Ir(111), with a quarter layer of O in fcc hollows (2×2), surface Ir atom (bonded to 9 Ir, and to S of the adsorbate; 1.0 Å below the adsorbate-free surface's top heavy atom) beside intact adsorbed SOCl2, coverage 0.98 per nm²
functional: PBEsol ΔSCF on r²SCAN+rVV10 geometries
remark: at best metastable, as a reacted form is lower
EB(Ir 4f7/2) (EF = 0, calibrated to one experimental line): 60.61 eV
iridium 4f7/2 core-electron binding energy shift (ΔCEBE) from the same level in the substrate: -0.20 eV